First-principles data

r2SCAN+rVV10 on rev-vdW-DF2 geometries run on pristine Cu(100), ordered monolayer of the thiol C7H8S (R-SH → RS* + ½ H2, R = benzyl), 2-molecule cell, 4.51 molecules/nm² (remark: not checked against measurements; without the metal adatoms that real thiolates bind) finished: reaction energy per molecule (from the uncoated surface and the gas, negative if favourable) = -2.11 eV
rev-vdW-DF2 run on clean GaN(101̄0), ordered monolayer of the thiol C6H5F9S (R-SH → RS* + H*, R = 1H,1H,2H,2H-perfluorohexyl, H* on a surface anion), 1-molecule cell, 3.04 molecules/nm² (remark: not checked against measurements) finished: reaction energy per molecule (from the uncoated surface and the gas, negative if favourable) = -3.12 eV, reaction energy per area (from the uncoated surface and the gas, negative if favourable) = -9.5 eV/nm²